DFT results

With r²SCAN, we obtain for trigonal ZrTi6Mo2 (space group No. 164) a reflectance (λ = 450 nm) of 51 %, a reflectance (λ = 550 nm) of 52 %, a reflectance (λ = 633 nm) of 57 % and a reflectance (λ = 650 nm) of 59 %.
Calculations on YbNiCu4 (space group F-43m) with r²SCAN yield a reflectance (λ = 450 nm) of 51 %, a reflectance (λ = 550 nm) of 71 %, a reflectance (λ = 633 nm) of 70 % and a reflectance (λ = 650 nm) of 67 %.
With r²SCAN, we obtain for tetragonal LaMgIn6 (space group No. 123) a reflectance (λ = 450 nm) of 74 %, a reflectance (λ = 550 nm) of 80 %, a reflectance (λ = 633 nm) of 81 % and a reflectance (λ = 650 nm) of 81 %.
Calculations on hexagonal Sc6NbTe2 (space group No. 189) with r²SCAN yield a reflectance (λ = 450 nm) of 41 %, a reflectance (λ = 550 nm) of 52 %, a reflectance (λ = 633 nm) of 58 % and a reflectance (λ = 650 nm) of 59 %.
Calculations on tetragonal Sc4TiAu5 (space group No. 123) with r²SCAN yield a reflectance (λ = 450 nm) of 28 %, a reflectance (λ = 550 nm) of 35 %, a reflectance (λ = 633 nm) of 50 % and a reflectance (λ = 650 nm) of 52 %.
With r²SCAN, we obtain for tetragonal NbPd4Zn5 (space group No. 123) a reflectance (λ = 450 nm) of 48 %, a reflectance (λ = 550 nm) of 58 %, a reflectance (λ = 633 nm) of 63 % and a reflectance (λ = 650 nm) of 63 %.
Calculations on WFe3 (space group P4/mmm) with r²SCAN yield a reflectance (λ = 450 nm) of 53 %, a reflectance (λ = 550 nm) of 55 %, a reflectance (λ = 633 nm) of 58 % and a reflectance (λ = 650 nm) of 58 %.
With r²SCAN, we obtain for orthorhombic YSn2 (space group No. 63) a reflectance (λ = 450 nm) of 51 %, a reflectance (λ = 550 nm) of 54 %, a reflectance (λ = 633 nm) of 56 % and a reflectance (λ = 650 nm) of 57 %.
With r²SCAN, we obtain for tetragonal Ba2RhAgGa (space group No. 129) a reflectance (λ = 450 nm) of 34 %, a reflectance (λ = 550 nm) of 44 %, a reflectance (λ = 633 nm) of 46 % and a reflectance (λ = 650 nm) of 48 %.
Calculations on tetragonal CaCuAgGa2 (space group No. 119) with r²SCAN yield a reflectance (λ = 450 nm) of 57 %, a reflectance (λ = 550 nm) of 69 %, a reflectance (λ = 633 nm) of 73 % and a reflectance (λ = 650 nm) of 72 %.
With r²SCAN, we obtain for tetragonal VNi9Ge2 (space group No. 123) a reflectance (λ = 450 nm) of 62 %, a reflectance (λ = 550 nm) of 68 %, a reflectance (λ = 633 nm) of 67 % and a reflectance (λ = 650 nm) of 68 %.
Calculations on tetragonal Sr2Pt3AuZn4 (space group No. 115) with r²SCAN yield a reflectance (λ = 450 nm) of 51 %, a reflectance (λ = 550 nm) of 65 %, a reflectance (λ = 633 nm) of 66 % and a reflectance (λ = 650 nm) of 66 %.